Within r²SCAN+rVV10, NdRu2Ir2B4 (P-4) is found to have a maximum plasma energy ħω_p of 4.12 eV and a ratio of the highest to the intermediate plasma energy ħω_p of 3.2.